Formula; Space group; Case; Method; Remark; Result
a-Si₃N₄ with 4.3 NH₂ sites and 4.3 NH sites per nm² of surface; -; "C atom (in C5HF6O2, which has no bond to the surface; bonded to O and 2 C; one of 2 alike) of reacted hexafluoroacetylacetone (enol) (split into C5HF6O2 (with no bond to the surface) and H (on N)), areal coverage of 0.86 per square nanometer"; r2SCAN ΔSCF on r2SCAN+rVV10 geometries; "not checked against measurements; one small patch, and a learned potential made the glass; the surface is metastable, as it has a lower form; other products may be lower; less sure, as electrons probably drifted into a level that the hole pulls down"; "core-level C 1s binding-energy shift (relative to C bonded to O and 2 C in gaseous Hhfac, a mean over 2 such atoms) -3.21 eV; final-state (screening) part of the C 1s shift (relative to C bonded to O and 2 C in gaseous Hhfac, a mean over 2 such atoms) -1.07 eV"
Si₀.₅Ge₀.₅(100) with Si–OH and Ge–H on every dimer, alternating sides along the dimer row; -; "C atom (in C2H5Zn; bonded to 3 H and C) of reacted ZnEt2 (split into C2H5Zn (on Ge and O) and C2H5 (on Si)), areal coverage of 0.82 per square nanometer"; r2SCAN ΔSCF on r2SCAN+rVV10 geometries; "not checked against measurements; one random arrangement of the alloy; other products may be lower"; "C 1s CLS referenced to C bonded to 3 H and C in the free ZnEt2 molecule -0.79 eV; initial-state part of the C 1s shift (relative to C bonded to 3 H and C in gaseous ZnEt2) 0.53 eV; final-state (screening) part of the C 1s shift relative to C bonded to 3 H and C in gaseous ZnEt2 -1.32 eV"
α-cristobalite SiO2(101) with 4.9 single silanols per nm²; -; "C atom (in C9H17N2O3Zr; bonded to H, O and 2 C; one of 2 alike) of the adsorbed product of the step O-Zr(C5H5)(NMe2)2* + O3 → O-Zr(NMe2)2(C5H5O3)* (earlier: ZrCp(NMe2)3 binds at O-H and loses NMe2 as HNMe2), coverage 0.61 per nm²"; HSE06 ΔSCF on r2SCAN+rVV10 geometries; "not checked against measurements; the product may have lower forms"; C 1s BE shift referenced to C bonded to H, 2 C and Zr in gas-phase ZrCp(NMe2)3 2.65 eV
bare (111)-oriented iridium surface; -; "C atom (bonded to 2 H, N and C; C-N 1.47 Å, C-C 1.52 Å; one of 3 alike) of intact adsorbed Zr(NEtMe)4, areal coverage of 0.63 per square nanometer"; PBEsol ΔSCF on r2SCAN+rVV10 geometries; not checked against measurements; core-level C 1s binding-energy shift (relative to C bonded to 2 H, N and C in gaseous Zr(NEtMe)4, after adding the adsorbate-free surface's work function) -0.50 eV
OH-terminated m-HfO₂(1̄11) (terminal OH: 2.3 nm⁻², bridging OH: 2.3 nm⁻²); -; "C atom (in C4H12NSi; bonded to 3 H and C; one of 2 alike) of the adsorbed product of the step O-H* + SiH2(NEt2)2 → O-SiH2(NEt2)* + HNEt2, areal coverage of 0.76 per square nanometer"; r2SCAN ΔSCF on r2SCAN+rVV10 geometries; "not checked against measurements; the product may have lower forms"; "C 1s CLS referenced to C bonded to 3 H and C in the free SiH2(NEt2)2 molecule -0.42 eV; initial-state part of the C 1s shift (relative to C bonded to 3 H and C in gaseous SiH2(NEt2)2) 0.49 eV; final-state (screening) part of the C 1s shift (relative to C bonded to 3 H and C in gaseous SiH2(NEt2)2) -0.91 eV"
bare Mo(110); -; "C atom (bonded to 3 H and C; one of 3 alike) of intact adsorbed (3-aminopropyl)triethoxysilane, coverage 0.65 per nm²"; RPBE ΔSCF on r2SCAN+rVV10 geometries; "not checked against measurements; the hole is probably overscreened in this small cell"; core-level C 1s binding-energy shift (relative to C bonded to 3 H and C in gaseous APTES, after adding the adsorbate-free surface's work function) -0.17 eV
bare (110)-oriented tungsten surface; -; "C atom (bonded to 3 H and C, and to W of the surface; one of 2 alike) of intact adsorbed acetylacetone (enol), areal coverage of 0.88 per square nanometer"; RPBE ΔSCF on r2SCAN+rVV10 geometries; not checked against measurements; core-level C 1s binding-energy shift (relative to C bonded to 3 H and C in gaseous Hacac, a mean over 2 such atoms, after adding the adsorbate-free surface's work function) -1.31 eV
bare (0001)-oriented ruthenium surface; -; "C atom (bonded to O and 2 C, and to Ru of the surface; one of 2 alike) of intact adsorbed 2,2,6,6-tetramethyl-3,5-heptanedione (enol), areal coverage of 0.63 per square nanometer"; PBEsol ΔSCF on r2SCAN+rVV10 geometries; not checked against measurements; core-level C 1s binding-energy shift (relative to C bonded to O and 2 C in gaseous Hthd, a mean over 2 such atoms, after adding the adsorbate-free surface's work function) -1.95 eV
amorphous Al₂O₃ with a surface OH density of 7.2 nm⁻²; -; "C atom (bonded to H and 2 C; one of 5 alike) of intact adsorbed benzaldehyde, areal coverage of 0.90 per square nanometer"; r2SCAN ΔSCF on r2SCAN+rVV10 geometries; "not checked against measurements; one small patch, and a learned potential made the glass; the surface is metastable, as it has a lower form; less sure, as electrons probably drifted into a level that the hole pulls down"; "core-level C 1s binding-energy shift (relative to C bonded to H and 2 C in gaseous benzaldehyde, a mean over 5 such atoms) -0.04 eV; final-state (screening) part of the C 1s shift (relative to C bonded to H and 2 C in gaseous benzaldehyde, a mean over 5 such atoms) -0.88 eV"
H/Ge(100)-(2×1) (1 ML, one H per dimer atom); -; "C atom (in C6H18N3Sn; bonded to 3 H and N; one of 6 alike) of the adsorbed product of the step Ge-H* + Sn(NMe2)4 → Ge-Sn(NMe2)3* + HNMe2, areal coverage of 0.78 per square nanometer"; HSE06 ΔSCF on r2SCAN+rVV10 geometries; "not checked against measurements; the product may have lower forms"; shift in C 1s binding energy from that of C bonded to 3 H and N in tetrakis(dimethylamido)tin(IV) vapour -1.20 eV
pristine TiN(100); -; "C atom (in CH3; bonded to 3 H, and to Ti of the surface; one of 2 alike) of the adsorbed product of the step AlMe2* → AlMe* + Me* (earlier: AlMe3 monomer dissociates at its bond to Me), areal coverage of 0.86 per square nanometer"; PBEsol ΔSCF on r2SCAN+rVV10 geometries; "not checked against measurements; the program warned about the relaxation's electronic state; the product may have lower forms"; C 1s CLS (reference: C bonded to 3 H and Al in TMAl gas, WF of the adsorbate-free surface added) -3.77 eV
4H-SiC; P63mc; Cd on Si's site, 4H polytype, charge -2, on the Si site with 4 C at 1.88 to 1.89 Å, atom: C with 3 Si at 1.81 Å and 1 Cd at 2.15 Å, 2.2 Å from the defect; r2SCAN ΔSCF; such values missed their lab check; "C 1s binding energy shift with respect to the corresponding site in the pristine bulk -1.76 eV; C 1s core-level binding energy shift relative to the average over C sites in the perfect crystal -1.74 eV; initial-state term of ΔEB(C 1s) (defective minus perfect crystal, same site) -1.62 eV; final-state relaxation contribution to the C 1s BE shift from the perfect-lattice value at the same site -0.14 eV"
diamond(100)-2×1, clean, symmetric-dimer model; -; "C atom (in CH3; bonded to 3 H, and to C of the surface) of reacted AlMe2Cl (split into CH2AlCl (on C), CH3 (on C) and H (on C)), areal coverage of 0.99 per square nanometer"; PBEsol ΔSCF on r2SCAN+rVV10 geometries; "not checked against measurements; other products may be lower"; C 1s binding energy shift relative to C bonded to 3 H and Al in gas-phase AlMe2Cl 0.34 eV
Cl/Si(111) (1 ML, one Cl on each top Si); -; "C atom (in C4H10AlO; bonded to H, O and 2 C) of reacted AlMe2(OiPr) (split into C4H10AlClO (with Cl from the slab, with no bond to the surface) and CH3 (on Si)), areal coverage of 0.87 per square nanometer"; r2SCAN ΔSCF on r2SCAN+rVV10 geometries; "not checked against measurements; other products may be lower"; "C 1s core-level shift (CLS) referenced to the C atom with H, O and 2 C neighbors in gas-phase Al(CH3)2(OiPr) -0.72 eV; initial-state part of the C 1s shift (relative to C bonded to H, O and 2 C in gaseous AlMe2(OiPr)) 0.38 eV; final-state shift ΔEf of the C 1s level relative to C bonded to H, O and 2 C in gaseous Me2Al(O-i-Pr) -1.10 eV"
hydroxylated monoclinic ZrO2(-111), with 4.5 bridging OH per nm²; -; "C atom (bonded to 2 H and 2 C; one of 2 alike) of intact adsorbed BuSH, coverage 0.75 per nm²"; HSE06 ΔSCF on r2SCAN+rVV10 geometries; "not checked against measurements; at best metastable, as a reacted form is lower; a bond of the surface opens"; core-level C 1s binding-energy shift (relative to C bonded to 2 H and 2 C in gaseous BuSH, the lower in binding energy of 2 such) -1.01 eV
bare C54-TiSi2(001); -; "C atom (bonded to 3 H and C; 2.7 Å above the adsorbate-free surface's top heavy atom) of intact adsorbed W(NtBu)2(NMe2)2, coverage 0.64 per nm²"; r2SCAN ΔSCF on r2SCAN+rVV10 geometries; "not checked against measurements; the thin slab distorts; the surface is metastable, as it has a lower form; partly dissociated, with a bond stretched by over 18%; a bond of the surface opens"; "core-level C 1s binding-energy shift (relative to C bonded to 3 H and C in gaseous W(NtBu)2(NMe2)2, after adding the adsorbate-free surface's work function) -1.16 eV; initial-state part of the C 1s shift (relative to C bonded to 3 H and C in gaseous W(NtBu)2(NMe2)2, after adding the adsorbate-free surface's work function) 0.98 eV; final-state (screening) part of the C 1s shift (relative to C bonded to 3 H and C in gaseous W(NtBu)2(NMe2)2, after adding the adsorbate-free surface's work function) -2.14 eV"